1. Co5Ni3Ge5Si3 (Pm): PBE average distance from Ni to its 10 nearest neighbors 2.548 Å, average distance from Co to its 10 nearest neighbors 2.546 Å
2. NiPtGeSi (#6): PBE average distance from Ni to its 10 nearest neighbors 2.646 Å, average distance from Pt to its 10 nearest neighbors 2.656 Å
3. PdCo₃Ni₃AgIn₄ (#6): PBE average distance from Ni to its 10 nearest neighbors 2.610 Å, average distance from Co to its 10 nearest neighbors 2.624 Å
4. Ni₃PdGe₂Si₂ (#6): PBEsol average distance from Ni to its 10 nearest neighbors 2.542 Å, average distance from Pd to its 10 nearest neighbors 2.596 Å
5. Pt6CoNiGe4Si4 (Cm): PBE average distance from Ni to its 10 nearest neighbors 2.638 Å, average distance from Co to its 10 nearest neighbors 2.628 Å